First-principles data

BiZn2O2(PO4) in Pnma by r²SCAN => nearest neighbours (P–O) 1.53 Å, nearest neighbours (Zn–O) 1.98 Å, nearest neighbours (Bi–O) 2.19 Å
cubic Y2O3 in Ia-3, Hf on Y's site next to a vacancy of Y by HSE06 (remark: the host may rearrange around Hf_Y–v_Y(+2); the host may rearrange around Hf_Y–v_Y(+1)) => transition level above valence band (+2/+1) 0.68 eV, transition level below conduction band (+2/+1) 4.98 eV
intermetallic Sc5Ag4Zn in P4/mmm, (110) slab, terminated by Sc5Ag4Zn over Sc5Ag4Zn by r²SCAN => work function 3.7 eV
WSb2O6 in P-1, F-for-O substitution, site 2i at 0.27 0.4 0.81 by r²SCAN with HSE06 band edges (remark: further charges may be stable) => transition level above valence band (+1/0) 2.43 eV, transition level below conduction band (+1/0) 0.01 eV
wurtzite BP, excess electron self-trapped as a small polaron by r²SCAN (remark: no self-trapped carrier was found) => trapping energy 0.00 eV
hafnon (HfSiO4), complex of a Ti-for-Hf substitution and an O vacancy by r²SCAN (remark: some electrons of Ti_Hf–v_O(-3) may be the host's own) => binding energy (positive if they attract) (Ti_Hf(-1) + v_O(-2) → Ti_Hf–v_O(-3)) 0.47 eV
marcasite-type RuN2, neutral N vacancy, N-rich by r²SCAN => unrelaxed formation energy 2.04 eV, change of net moment 0.0 μB
β-Ga2O3, native O interstitial by DD-RSH-CAM => transition level above valence band (0/-1) 4.56 eV, transition level below conduction band (0/-1) 1.16 eV, transition level above valence band (-1/-2) 4.60 eV, transition level below conduction band (-1/-2) 1.13 eV
KLaFe(CN)6 in P-31c, (10-12) slab, terminated by N over N (out of C2N), 2 C (out of C2N) and N, from the bulk band edges by HSE06 => ionization potential 6.8 eV
CdCON2H4Cl2 in P-1, In-for-Cd substitution by r²SCAN+rVV10 with HSE06 band edges (remark: further charges may be stable) => zero phonon line (hole capture at charge -1) 3.37 eV, relaxation energy (hole capture at charge -1) 1.29 eV, mean phonon energy (hole capture at charge -1) 42 meV, lower bound on the Huang Rhys factor (hole capture at charge -1) 30.6, classical barrier to nonradiative capture (hole capture at charge -1) 0.84 eV, emission peak if radiative (hole capture at charge -1) 2.09 eV
titanium niobium telluride (TiNb2Te6) in C2/m by r²SCAN+rVV10 => layer thickness between outermost nuclei 3.78 Å, layer strain when freed -0.4 %, layer spacing in the crystal 6.78 Å, shortest contact between layers 3.83 Å
TiV3O7 in P1, random alloy by r²SCAN+U => formation energy -2.7 eV/atom